Calculated properties

HSE06-D3(BJ)//r2SCAN+rVV10 predicts that the etch step (*O)2Si(CH3)2 + HF(g) + H2O(g) → (*O)2SiF(CH3) + CH4(g) + H2O(g) (HF replacing CH3, with H2O as the proton's relay) on amorphous SiO$_2$ functionalized with Si-CH$_3$ at 4.1 groups per nm² (site: Si, initial bonds: O 1.64 Å, O 1.65 Å, C 1.84 Å, C 1.85 Å, bond broken: 1.85 Å, cell area: 1.45 nm²) (remark: not checked against measurements; a better way to the gas may need less; may include the release of crowding strain; one patch of a glass that a learned potential made; one site of one small amorphous model) has a combined desorption energy of the two volatile products of 0.49 eV. ωB97M-V//ωB97X-D3(BJ) predicts that the gas-phase dissociation Ga(NEt2)2⁺ → Ga(NEt2) + NEt2⁺ (rearranged) (remark: not checked against measurements) has an energy of dissociation at 0 K of 0.46 eV. r2SCAN+rVV10 gives a Ge dangling bond (backed by three Ge) near the interface of GeO2 on Ge(001) (0.9 Å into the Ge from interface 1, total charge 0, reaction: Ge• + HF → Ge-F + H) (remark: one path at one site in one model; a route with other bond changes is lower; may include a change elsewhere in the stack; the end is hardly a minimum; not checked against measurements) a reverse barrier of 0.01 eV. r²SCAN gives an In atom (neighbours O at 2.11, 2.11, 2.18 and 2.20 Å; H at 1.86 Å; nearest metal Zn at 3.03 Å; 1.86 Å from the defect) at an O vacancy holding one H (charge +1; as H on metal; the missing O was bonded to 2 In and 1 Zn; nearest metals Zn at 1.9 Å, In at 1.9 Å, In at 2.1 Å, Zn at 3.4 Å and Zn at 3.5 Å) in amorphous In-Zn oxide (In:Zn = 1:1) (remark: not checked against measurements; a learned potential made the glass; without the cell's charged background, about 0.2 eV higher per unit of positive charge; with the core hole its sign may differ) an initial-state ΔBE(In 1s) vs. the In mean in the defect-free film of 0.48 eV and an In 1s BE shift (initial state only, same atom, defective minus pristine) of 0.73 eV. transition-state theory on ωB97M-V//r2SCAN+rVV10 gives the reaction O-H* + HfCp(NMe2)3 → O-Hf(C5H5)(NMe2)2* + HNMe2 (HfCp(NMe2)3 = (cyclopentadienyl)tris(dimethylamido)hafnium) at a full inhibitor layer of butyl(dimethylamino)dimethylsilane (bound by SiMe2(nBu)(NMe2) + H* → SiC6H15* + C2H7N; 2.5 per nm²), less one molecule per cell, on a-HfO$_2$ with an OH site density of 6.7 sites/nm² (10 Pa gas pressure, 1.19 nm² cell) (remark: not checked against measurements; one patch of a glass that a learned potential made; with estimated vibrations) an Arrhenius activation energy at 250 °C, relative to the adsorbed state of 0.82 eV, a common logarithm of the forward reaction rate coefficient (per second, from the adsorbed state) at 250 °C of 1.4, a base-10 logarithm of the reverse rate coefficient in s⁻¹ at 250 °C of 7.2 and a log10 of the reaction probability at 250 °C of -8.2. r²SCAN gives a Ga atom (bonded to 4 O; 3.97 Å from the defect) at an O vacancy (charge 0; the missing O was bonded to 2 In and 1 Ga; nearest metals In at 1.9 Å, In at 1.9 Å, Ga at 3.0 Å, In at 3.1 Å and Ga at 3.5 Å) in amorphous form of InGaZnO$_4$ (remark: not checked against measurements; a learned potential made the glass; with the core hole its sign may differ) an initial-state ΔBE(Ga 1s) vs. the Ga mean in the defect-free film of -0.58 eV and a Ga 1s BE shift (initial state only, same atom, defective minus pristine) of -0.45 eV. LAK on r2SCAN geometries gives a Zn atom (bonded to 3 O at 1.82 to 2.04 Å) in In-Ga-Zn oxide (amorphous, 1:1:2 metal atomic ratio) (melt-quench model no. 4, without defects) (remark: such values missed their lab check; a learned potential made the glass) a C_Q(⁶⁷Zn) of 48.2 MHz. r2SCAN + a Boltzmann size-effect model gives Ag2 Ca1 Ge2 in I4/mmm ((110) surface orientation, in-plane transport direction orthogonal to [1-10], no grain boundaries, purely diffuse surface scattering) (remark: not checked against measurements; its bulk resistivity comes from a calculation that missed its lab check) a film resistivity ρ at t = 5 nm, T = 295 K of 19.8 micro-ohm cm, a film resistivity ρ at t = 10 nm, T = 295 K of 14.3 micro-ohm cm and a film resistivity ρ at t = 20 nm, T = 295 K of 11.3 micro-ohm cm. TASK on r2SCAN geometries gives Si$_3$Ge (space group P-4m2) with 12.5% of the Ge atoms replaced by Al (1.5×10²¹ cm⁻³) (periodically doped ordered alloy, neutral impurities, r2SCAN cell parameters from before doping, excluding SOC) (remark: the same calculation in HSE06 missed its lab check) a calculated bandgap shift of the undoped host with the same number of holes and a uniform compensating background of 0.034 eV, a Drude effective mass of the pure host with as many valence-band holes on a homogeneous negative background of 0.345 m_0 and an unscreened Drude plasma frequency of the pure host with equivalent jellium-compensated hole doping of 2.45 eV. RPBE predicts that the coincidence interface of IrAl(110) with Ta-terminated WC-type TaN(0001) (9:16 supercell match, relative rotation 5.9°, with the strain (-0.4% and -4.2%) applied to TaN) (remark: the same calculation in r2SCAN missed its lab check; an idealized interface; the partner is strained, as a thick film wouldn't be) has an adhesion energy of 4.09 J/m^2. r²SCAN gives Mn on Hf's site in HfSiO4 in I41/amd (in its lowest form at each charge) (remark: the supercell may bias an open shell's anisotropy; not checked against measurements) a dE_f/dε for biaxial strain in the (001) plane, tension positive, q = 0 of 233 meV/%, a strain derivative of the defect formation energy for uniaxial stress along [100] (tensile strain positive), charge state 0, minimum over defect orientations of 103 meV/% and a highest slope of formation energy vs. tensile strain among defect orientations, uniaxial stress along [100], charge 0 of 118 meV/%. transition-state theory on rev-vdW-DF2//r2SCAN+rVV10 predicts that the reaction O-H* + MoCl5 → O-MoCl4* + HCl at a full inhibitor layer of butylphosphonic acid (bound by BuPO3H2 + OH* → PC4H10O3* + H2O; 3.4 per nm²) on amorphous TiO2 with 4.1 OH per nm² (1.46 nm² cell, gas at 10 Pa) (remark: not checked against measurements; from a constrained structure, not a true saddle; one patch of a glass that a learned potential made; with estimated vibrations) has a common logarithm of the forward reaction rate coefficient (per second, from the adsorbed state) at 400 °C of -9.9. transition-state theory on rev-vdW-DF2//r2SCAN+rVV10 (no better than guessing on published processes) gives the initial uptake of tricarbonyl(trimethylenemethane)ruthenium after the inhibitor bis(dimethylamino)dimethylsilane (100 Pa; a layer with a one-molecule gap in each cell wherever it stays) on clean Ru(0001) compared with amorphous Ta$_2$O$_5$ with an OH density of 4.7 nm⁻² (p$_{precursor}$ = 10 Pa) (remark: this method missed its lab check on sticking probabilities; first steps on ideal surfaces, not a film's selectivity; one patch of a glass that a learned potential made; the limits are for a further step that takes 1 s or no time; the slab has a lower form; this approach missed its lab check on selectivity; uptake on Ru(0001) may be too high) a minimum log10 ratio of the uptake rate on Ru(0001) to that on Ta$_2$O$_5$ at 150 °C of 13.0 and an upper limit of log10 of the uptake rate on Ru(0001) over that on Ta$_2$O$_5$ at 150 °C of 19.4. rev-vdW-DF2 gives gaseous Zn(C13H30N3S)2 (C13H30N3S has SMILES CC(C)(C)N=S(C)(=NC(C)(C)C)[N-]C(C)(C)C) (from the crystal with space group C2/c, 2 formula units per primitive cell, an ordered model of a disordered crystal) a dipole moment of 1.48 D and an average Zn–N bond length of 2.018 angstrom. r2SCAN+rVV10 gives polar orthorhombic (Pca21) Hf0.5Zr0.5O2 with Gd on 12.5% of the cation sites and Nb on 12.5% of the cation sites (stress-free, one quasi-random Hf12Zr12Gd4Nb4O64 cell) (remark: not checked against measurements) a lattice parameter a of 5.277 angstrom, a cell parameter b of 5.072 angstrom and a c-axis lattice constant of 5.097 angstrom. r²SCAN gives an O atom (bonded to 2 Ga; 3.71 Å from the defect) at interstitial H (charge -1; as a hydroxyl; nearest metals In at 2.6 Å, In at 2.7 Å, Ga at 2.9 Å, Ga at 3.0 Å and Ga at 3.2 Å) in a-In-Ga-O (cation ratio In:Ga = 1:2) (remark: such values missed their lab check; a learned potential made the glass; metals trap two of the electrons, and in HSE06 such forms are almost never as stable as charge +1; includes a lasting rearrangement of the glass) a ¹⁷O quadrupole coupling constant (C_Q) of 5.44 MHz and a quadrupolar asymmetry parameter η$_Q$ of 0.64. TASK on r2SCAN geometries gives thallium-doped silicon (Fd-3m) with a substitutional dopant concentration of 7.7×10²⁰ cm⁻³ (1.56 at.%) (periodic dopants in charge state q = 0, undoped lattice parameters from r2SCAN, w/o SOC) (remark: not checked against measurements; the mass is rough, as the band is strongly mixed) a band velocity at the Fermi surface normalized to the undoped band's (corrected for the dopant array's band folding) of 0.96. r²SCAN predicts that tetragonal (P42/nmc) Hf$_{0.5}$Zr$_{0.5}$O$_2$:Ba with Ba at a cation-site fraction of 3.12% and compensating V_O at an O-site fraction of 1.56% (polar-phase (001) in-plane lattice, ε$_∥$ = +3%, this phase in its lowest-energy epitaxial orientation, single quasirandom Zr$_{16}$Hf$_{15}$BaO$_{63}$ supercell) (remark: the same calculation in r2SCAN+rVV10 missed its lab check; the tetragonal cell is distorted, and is tetragonal only on average; linear only in small fields) has a mean static dielectric constant at fixed strain of 32.3, a clamped static out-of-plane κ for a fourfold axis lying in the film plane of 36.3, a smallest principal component of the clamped static dielectric tensor of 22.6, an intermediate principal static dielectric constant at constant strain of 36.4 and a maximum principal static dielectric constant, strain-clamped of 38.0. transition-state theory on ωB97M-V//PBE0-D3(BJ) gives the gas-phase reaction SiH3(iPr) → SiH2 + C3H8 (remark: not checked against measurements) a log10 of the first-order rate coefficient at the high-pressure limit, in s⁻¹, at 200 °C of -18.2, a log10 of the first-order rate coefficient at the high-pressure limit, in s⁻¹, at 300 °C of -12.6 and a log10 of the first-order rate coefficient at the high-pressure limit, in s⁻¹, at 400 °C of -8.7. HSE06 on r2SCAN geometries predicts that P63mc ZnO containing 1.2×10²¹ cm⁻³ of Ga_Zn substitutional defects (2.78% of Zn sites) (periodic dopants in charge state q = 0, undoped lattice parameters from r2SCAN, w/o SOC) (remark: not checked against measurements) has a Fermi energy measured from the bottom of the conduction band in the dopant-free host with as many added electrons and a uniform neutralizing background of 1.214 eV. r2SCAN+rVV10 gives Gd,Ce-codoped t-ZrO$_2$ (P42/nmc) with 6.25% Gd and 3.12% Ce on the cation sublattice and 1.56% of O sites vacant for charge compensation (unstressed, disorder represented by a single Zr$_{29}$Gd$_2$CeO$_{63}$ quasirandom cell) a CN_eff(O) of 3.4 and an average bond distance of O to its bonded neighbors of 2.171 angstrom. ωB97M-V//PBE0-D3(BJ) predicts that the gas-phase reaction WOCl4(C2H4) → WOCl4 + C2H4 (remark: this method missed its lab check; a ligand is only loosely held) has a reaction enthalpy for bond cleavage at 298 K of 25.9 kJ/mol, a Δ$_r$G (298 K, 1 bar) of -15 kJ/mol, a Δ$_r$G (500 K, 1 bar) of -44 kJ/mol and a Δ$_r$G (700 K, 1 bar) of -72 kJ/mol. transition-state theory on rev-vdW-DF2//r2SCAN+rVV10 gives MoO2Cl2 adsorbed on a full inhibitor layer of butanoic acid (bound by nPrCOOH + NH2* → C4H7O2* + NH3; 4.3 per nm²), less one molecule per cell, on amorphous Si3N4 with 4.3 NH2 and 4.3 NH per nm² (1.16 nm² cell, gas at 10 Pa) (remark: not checked against measurements; one patch of a glass that a learned potential made; the slab has a lower form; with estimated vibrations) a log₁₀ of the equilibrium fractional surface coverage of the undissociated molecule at 400 °C, reactions excluded of -8.7. GGA-PBEsol predicts that Al substituting for Mo at the coincidence interface of tetragonal MoSi2(110) with Ti-terminated TiN(111) (one solute atom per 0.71 nm², matched at 4:9 surface cells, rotated by 0.1°, TiN strained by 0.9% and 0.6%) (remark: the same calculation in r2SCAN missed its lab check; an idealized interface, with no sites tried inside the TiN; the conductor would break within itself first) has an effect of solute on work of separation, per solute atom, Rice-Wang (positive = cohesion-enhancing, negative = embrittling), TiN-side fracture surface carrying the solute of 0.07 eV.